[DFT-HSE06] Sr4Rh3P (strontium rhodium phosphide) in Pmm2, No. 25: formation energy = -0.55 eV per atom
[LAK] intermetallic Ta2W5 in C2/m, No. 12 (remark: doubtful: it includes the strain energy of another functional's geometry): formation energy = -0.07 eV per atom